Computed values

formula; space group; functional; result
NaIn₂NpCl₆; C2/m; r2SCAN+rVV10; "Np spin moment magnitude (with SOC) 3.54 Bohr magnetons; total spin magnetization with SOC 3.88 μB per formula unit"
Cd₂GeS₄; I4̄2m; r2SCAN+rVV10; "average QTAIM charge of Cd 0.95 e; average QTAIM charge of Ge 1.44 e; average QTAIM charge of S -0.83 e"
YMg₄Au₂; P4₂/mnm; DFT (r2SCAN); "Re εr at 633 nm wavelength -17; absorptive part ε2 of the complex permittivity for 633 nm light 14"
Ca₂LaGa₆; P6/mmm; DFT (r2SCAN); "interband imaginary permittivity ε″ at 3 eV 14; interband imaginary permittivity ε″ at 5 eV 8.9"